Computed values

1. D022-GaMn3, [001] axis strained by +2%, remaining dimensions unchanged: PET-OMat-S (machine-learned potential) lowest ω_opt(Γ) (< 0 if imaginary) 179.6 cm⁻¹
2. Ta2Si (P-3m1), -2% biaxial strain in the (10-10) plane: HISS lowest ω_opt(Γ) (< 0 if imaginary) 127.0 cm⁻¹
3. ordered Cd0.75Hg0.25Te (R3m, No. 160), external pressure of 1 GPa: Stillinger-Weber (force field) lowest ω_opt(Γ) (< 0 if imaginary) 31.63 cm⁻¹
4. Ag2Br6InSc (R3, No. 146): optPBE-vdW formation enthalpy -1.20 eV/atom
5. AgBaBr6 (R-3m, No. 166): r²SCAN elastic stiffness coefficient c33 55.12 GPa, elastic stiffness coefficient c44 10.09 GPa, VRH Poisson's ratio 0.374, vL (polycrystal) 2.482 km/s, polycrystalline shear wave velocity 1.112 km/s, Debye temperature from elastic constants 118.0 K
6. CdSnF6 (P312): vdW-DF2 formation enthalpy -2.52 eV/atom
7. defect chalcopyrite Al2Te4Zn: N12 formation enthalpy -0.36 eV/atom
8. CoPtRh2 (I-4m2, No. 119): PBEsol+DMFT long-time d-shell moment in the paramagnet (maximum over sites) 1.341 μB, maximum instantaneous local moment of a d shell 1.842 μB, effective mass enhancement 2.322
9. SrCaS2 (R-3m), +2% biaxial strain in the (10-10) plane: SCAN+rVV10 average volume per atom 25.8 Å³ per atom
10. AgAl2LiSe3Te (Cm, No. 8): BEEF-vdW formation enthalpy -0.75 eV/atom
11. Si4Ta3Te4Zr (I4mm, No. 107), +2.4% biaxial strain parallel to (001): HSE06+D3(BJ) lowest ω_opt(Γ) (< 0 if imaginary) 78.06 cm⁻¹
12. InLi6Sn (P-6m2, No. 187): HSE06 (remark: doubtful: it includes the strain energy of another functional's geometry) formation enthalpy -0.28 eV/atom
13. BaLiSb (P-6m2, No. 187), fixed LiBaAs cell: WC calculated minimum direct band gap 0.359 eV
14. theta-Ni2Si: PBEsol average DOS within approximately ±0.2 eV of the Fermi level 0.567 states/eV per atom
15. TaNi2In (Fm-3m): HSE06 average DOS within approximately ±0.2 eV of the Fermi level 0.353 states/eV per atom, avg. Fermi velocity vF 5.610 10⁵ m/s
16. MoNi3 (P6_3/mmc, No. 194): r²SCAN (remark: without LO-TO splitting) top zone-centre optical mode 271 cm⁻¹